a-SiO2 with 4.1 surface OH sites per nm², band of the Hf-Cl stretch of Cl bonded to Hf (one mode per cell) at the reacting site before the step (O)2HfCl2* + H2O → (O)2HfCl(OH)* + HCl (earlier: HfCl4 binds at O-H and loses Cl as HCl, then the grafted group loses Cl as HCl to another O-H), 1.5 nm² cell by HSE06-D3(BJ) (remark: one small patch, and a learned potential made the glass) => bond length averaged over the stretching bonds 2.305 angstrom